Computed values

formula	space group	method	remark	result
BaAg2SnSe3S	#1	r2SCAN and r2SCAN+rVV10	signs depend on the cell's orientation	Pockels coefficient r31 2.08 pm/V; Pockels coefficient r21 2.04 pm/V; Pockels coefficient r62 1.63 pm/V; Pockels coefficient r33 1.63 pm/V; Pockels coefficient r13 1.58 pm/V; Pockels coefficient r12 0.87 pm/V
Ag2GaBS4	#82	r²SCAN	signs depend on the cell's orientation	Pockels coefficient r41 -2.61 pm/V; Pockels coefficient r63 -2.13 pm/V; Pockels coefficient r51 1.61 pm/V; Pockels coefficient r13 1.51 pm/V
Cu2ZnSiSe2S2	#5	r²SCAN	signs depend on the cell's orientation	Pockels coefficient r41 0.53 pm/V; Pockels coefficient r22 0.10 pm/V
Sc3GaO6	#36	r²SCAN	signs depend on the cell's orientation	Pockels coefficient r33 2.85 pm/V; Pockels coefficient r23 -0.97 pm/V; Pockels coefficient r13 -0.86 pm/V; Pockels coefficient r51 -0.83 pm/V; Pockels coefficient r42 -0.56 pm/V
ZnInGaSe2S2	#5	r²SCAN	signs depend on the cell's orientation	Pockels coefficient r22 0.27 pm/V; Pockels coefficient r41 0.27 pm/V
CdBeTe2	#8	r2SCAN and r2SCAN+rVV10	signs depend on the cell's orientation	Pockels coefficient r11 -2.69 pm/V; Pockels coefficient r42 2.38 pm/V; Pockels coefficient r31 1.77 pm/V; Pockels coefficient r33 -1.67 pm/V; Pockels coefficient r53 1.53 pm/V; Pockels coefficient r23 1.35 pm/V
MgGa2SnN4	#121	r²SCAN	signs depend on the cell's orientation	Pockels coefficient r63 0.32 pm/V; Pockels coefficient r41 0.32 pm/V
Lu4Zr3O12	#1	r²SCAN	signs depend on the cell's orientation	Pockels coefficient r62 -1.36 pm/V; Pockels coefficient r11 -0.93 pm/V; Pockels coefficient r12 0.85 pm/V; Pockels coefficient r21 -0.78 pm/V; Pockels coefficient r13 -0.71 pm/V; Pockels coefficient r61 0.66 pm/V